Computed values

Mg6Si2N (space group Fm-3m), Sn substituting for Mg, 1 in 48 | HSE06 hybrid DFT | average DOS within approximately ±0.4 eV of the Fermi level 0.275 states/eV per atom
FeCoAl2 (space group P4/mmm), Ir atom occupying a Co lattice site, 1 out of 8 | r2SCAN meta-GGA (remark: doubtful) | average DOS within approximately ±0.4 eV of the Fermi level 0.511 states/eV per atom | spin polarization P close to the Fermi level -55.57 % | total magnetic moment per cell 5.529 μB | largest local spin magnetic moment μ_spin 1.389 μB
Ba2Mg17 (space group R-3m) | MS2 | average DOS within approximately ±0.4 eV of the Fermi level 0.512 states/eV per atom
Sn2Si6C7Ge (space group Cm), N substituting for C (site 2 of 7), 1 in 14 | DFT (PBEsol) (remark: doubtful: the cell isn't fully relaxed) | average DOS within approximately ±0.4 eV of the Fermi level 0.136 states/eV per atom
BaCu6As2 (space group P4/mmm), P atom occupying an As lattice site, 1 out of 8 | r2SCAN meta-GGA | average DOS within approximately ±0.4 eV of the Fermi level 0.275 states/eV per atom
Nb2WReSe8 (space group Pmm2) | HSE06 hybrid DFT | average DOS within approximately ±0.4 eV of the Fermi level 0.239 states/eV per atom | spin polarization P close to the Fermi level -42.06 % | largest local spin magnetic moment μ_spin 0.558 μB
Ti3SiCN (space group P-3m1), neutral B interstitial, 48-atom cell | HSE06 hybrid DFT | average DOS within approximately ±0.4 eV of the Fermi level 0.279 states/eV per atom
In2Sn2BiSb (space group Pm) | r2SCAN meta-GGA | average DOS within approximately ±0.4 eV of the Fermi level 0.400 states/eV per atom | energy of mixing ΔE_mix (reference states: InSnSb and InSnBi, both in space group P3m1) 2.581 meV atom⁻¹
ordered Hf0.25Zr0.75Bi (space group Pmmn) | rVV10 | average DOS within approximately ±0.4 eV of the Fermi level 0.605 states/eV per atom
Mg5Pd4In4 (space group P-1), neutral B at an interstitial site, 26-atom host supercell | optB88-vdW | average DOS within approximately ±0.4 eV of the Fermi level 0.322 states/eV per atom
Sc4Rh7Ge6 (space group Im-3m), Mg atom occupying a Sc lattice site, 1 out of 8 | r2SCAN+D3(BJ)+SOC | average DOS within approximately ±0.4 eV of the Fermi level 0.391 states/eV per atom
ordered ZrW0.5Mo1.5 (space group R-3m), Ti atom occupying a W lattice site, 1 out of 4 | r2SCAN+SOC | average DOS within approximately ±0.4 eV of the Fermi level 0.632 states/eV per atom
Y3Pd2Zn (space group P-3m1) | HSE06 hybrid DFT | average DOS within approximately ±0.4 eV of the Fermi level 0.532 states/eV per atom
NbSe5, I substituting for Se (next to 1 Nb and 2 Se) in a sheet, 1 in 30 | WC | average DOS within approximately ±0.4 eV of the Fermi level 0.237 states/eV per atom
Co3Si2 (space group P-3m1) | r2SCAN+SOC | average DOS within approximately ±0.4 eV of the Fermi level 0.391 states/eV per atom
SrAgSi (space group I-4m2), Zn atom occupying an Ag lattice site, 1 out of 10 | r2SCAN+SOC | average DOS within approximately ±0.4 eV of the Fermi level 0.503 states/eV per atom
Ta3Ir5 (space group Cmmm), Ni substituting for Ir (site 1 of 3), 1 in 20 | r2SCAN meta-GGA | average DOS within approximately ±0.4 eV of the Fermi level 0.661 states/eV per atom
L10 CoPt, Be atom occupying a Pt lattice site, 1 out of 16 | HISS (remark: doubtful: it relaxed to a cell whose proportions differ from the given one's by over 8%) | average DOS within approximately ±0.4 eV of the Fermi level 0.257 states/eV per atom | spin polarization P close to the Fermi level -31.54 % | total magnetic moment per cell 41.53 μB | largest local spin magnetic moment μ_spin 2.524 μB
Mn2Ga2Se5, Si atom occupying a Ga lattice site in a sheet, with 12.5% silicon | DFT-LDA (remark: not the ground state) | average DOS within approximately ±0.4 eV of the Fermi level 0.355 states/eV per atom | spin polarization P close to the Fermi level -17.50 % | total magnetic moment per cell 37.79 μB | largest local spin magnetic moment μ_spin 4.108 μB
Y2PdCu3Ga4 (space group C222) | HSE06 hybrid DFT | average DOS within approximately ±0.4 eV of the Fermi level 0.410 states/eV per atom
yttrium tetraboride (space group P4/mbm), Ga atom occupying a B lattice site (site 1 of 3), 1 out of 32 | HSE06 hybrid DFT | average DOS within approximately ±0.4 eV of the Fermi level 0.104 states/eV per atom
rock-salt scandium monoselenide, Te atom occupying a Se lattice site, 1 out of 16 | BEEF-vdW | average DOS within approximately ±0.4 eV of the Fermi level 0.705 states/eV per atom
NaBaTa2O6 (space group C2/m), N substituting for O (site 2 of 2), 1 in 18 | DFT (PBEsol) | average DOS within approximately ±0.4 eV of the Fermi level 0.146 states/eV per atom
Ca2La2Ru (space group P4/mmm), neutral Ca-on-La antisite, 30-atom host supercell | HSE06 hybrid DFT | average DOS within approximately ±0.4 eV of the Fermi level 0.729 states/eV per atom